First-principles data

Ba3Zn4Ge2 in C2/m, (010) surface, 4.4 Å film | DFT-HSE06 (remark: doubtful: it includes the strain energy of another functional's geometry) | surface energy σ 0.6 J/m2
Cu2HgGeS3Te in Cm, (010) surface, 4.0 Å film | DFT-HSE06 | calculated VBM–CBM gap 2.2 eV
TaHfGe in P4/nmm, No. 129, (100) surface, d<sub>slab</sub> = 9.5 Å | DFT-r2SCAN | density of states N(E) averaged over approximately E<sub>F</sub> ± 0.2 eV 0.762 states/eV per atom
orthorhombic V<sub>2</sub>O<sub>5</sub> in Pmmn, No. 59, point defect Mn<sub>V</sub>, site fraction 1/8 | DFT-PBEsol | net magnetic moment of the simulation cell (spin only) 2 Bohr magnetons | largest on-site spin moment 1.351 Bohr magnetons
Zn2Ga3AlO8 in R-3m, neutral Zn vacancy, 28-atom cell | DFT-r2SCAN | net magnetic moment of the simulation cell (spin only) 2 Bohr magnetons | largest on-site spin moment 0.516 Bohr magnetons
Nb<sub>3</sub>ZrMg<sub>4</sub>N<sub>8</sub> in R-3m, No. 166 | DFT-r2SCAN | lattice parameter a 6.188 Å | unit-cell parameter c 15.45 Å
Fe<sub>2</sub>CaSiP in I4mm, No. 107, (100) surface, d<sub>slab</sub> = 7.7 Å | DFT-PBEsol | calculated VBM–CBM gap 0.0 eV
Fe3Ge2 in R-3m | DFT-r2SCAN (remark: doubtful) | enthalpy of formation 0.0 eV per atom
NbPtAg3Pd in Pm | HSEsol | density of states N(E) averaged over approximately E<sub>F</sub> ± 0.4 eV 0.480 states/eV per atom | ΔH<sub>mix</sub> relative to NbPtPd<sub>4</sub> (Cmmm) and NbPtAg<sub>4</sub> (Cmmm) -24.28 meV per atom
InRh<sub>2</sub>P in Pmmn, No. 59 | DFT-PBEsol | density of states N(E) averaged over approximately E<sub>F</sub> ± 0.4 eV 0.321 states/eV per atom
Ga3Al3P4As2 in Cm, neutral Al vacancy (next to 3 As and 1 P), 36-atom cell | DFT-r2SCAN | mean radial shift ⟨Δr⟩ of the defect's first neighbours (negative if inward) -0.170 Å | largest atomic shift in the host crystal 0.258 Å
Al<sub>2</sub>Ga<sub>2</sub>InP<sub>5</sub> in I-4m2, No. 119, point defect Sn<sub>Ga</sub>, site fraction 1/6 | DFT-PBEsol | substitution energy 1.6 eV
chalcopyrite AgAlSe2 in I-42d, Sc substituting for Al, 1 in 10 | r2SCAN+rVV10 | substitution energy -1.5 eV
Ta<sub>4</sub>C<sub>2</sub>N in R-3m, No. 166, (11-20) surface, d<sub>slab</sub> = 4.7 Å | DFT-PBEsol | WF 3.8 eV
GaIn<sub>2</sub>Te<sub>2</sub>Se in I4mm, No. 107, (100) surface, d<sub>slab</sub> = 6.3 Å | DFT (LDA) | density of states N(E) averaged over approximately E<sub>F</sub> ± 0.2 eV 0.316 states/eV per atom
K<sub>4</sub>HClBr<sub>2</sub> in P2/m, No. 10, point defect O<sub>Cl</sub>, site fraction 1/4 | rMS-RPBEl | calculated widest DOS gap near the Fermi level E<sub>F</sub> 3.478 eV | calculated highest occupied to lowest unoccupied eigenvalue gap 1.184 eV
Ni<sub>8</sub>Y<sub>3</sub>Ca in Cm, No. 8, point defect Zn<sub>Ni</sub> (site 3 of 4), site fraction 1/24 | SCAN+rVV10 (remark: doubtful: it includes the strain energy of another functional's geometry) | substitution energy -0.1 eV
TiZr<sub>2</sub>HfN<sub>4</sub> in P4mm, No. 99, point defect Nb<sub>Zr</sub> (site 1 of 2), site fraction 1/8 | DFT-HSE06 | density of states N(E) averaged over approximately E<sub>F</sub> ± 0.4 eV 0.285 states/eV per atom
Cr<sub>6</sub>Ti<sub>7</sub> in R-3m, No. 166, (10-11) surface, d<sub>slab</sub> = 12.3 Å | DFT (LDA) (remark: doubtful: it includes the strain energy of another functional's geometry) | surface energy σ 2.8 J/m2
Al<sub>6</sub>Ag in I4/mmm, No. 139 | EAM (force field) | G<sub>H</sub> 27.30 GPa | polycrystalline Young's modulus (Hill) 73.99 GPa | single-crystal elastic constant C11 123.9 GPa | single-crystal elastic constant C12 60.82 GPa | single-crystal elastic constant C13 70.77 GPa | single-crystal elastic constant C33 114.1 GPa
Sr<sub>3</sub>SeTe<sub>2</sub> in P-3m1, No. 164 | DFT-PBEsol (remark: doubtful: it relaxed to a cell whose proportions differ from the given one's by over 8%) | mean atomic volume 34 Å^3/atom
TiV5Sb2 in P-4m2 | DFT-r2SCAN | density of states N(E) averaged over approximately E<sub>F</sub> ± 0.4 eV 0.999 states/eV per atom
In<sub>3</sub>AuCa<sub>3</sub>Ge<sub>2</sub> in P-62m, No. 189, (10-10) surface, d<sub>slab</sub> = 6.3 Å | PET-OMat-S (machine-learned potential) | surface energy σ 0.8 J/m2
HfMoO5 in C2/c | DFT-PBEsol (remark: doubtful: it relaxed to a cell whose proportions differ from the given one's by over 8%) | speed of sound (shear waves, polycrystal) 2.139 km s⁻¹ | Debye characteristic temperature from elastic data 275.1 K